Computed values

SrCaSn2Te2S2 [P2/m] | r2SCAN+SOC (remark: doubtful: the cell and its end members may not have kept one structure) | energy of mixing from SrCaSn2Te4 and SrCaSn2S4 in the P2/m structure 115.3 meV/atom